Calculated properties

Q: What does r2SCAN meta-GGA give for HgAsP (space group R3m) (remark: signs depend on the cell's orientation)?
A: The second harmonic generation (SHG) coefficient d22 is -63.4 pm/V, the second harmonic generation (SHG) coefficient d31 is 38.3 pm/V and the second harmonic generation (SHG) coefficient d33 is 37.8 pm/V.

Task: estimate the r2SCAN meta-GGA result for KLaSi(CN2)4 (space group No. 18) (remark: signs depend on the cell's orientation).
Answer: second harmonic generation (SHG) coefficient d14 -1.12 pm/V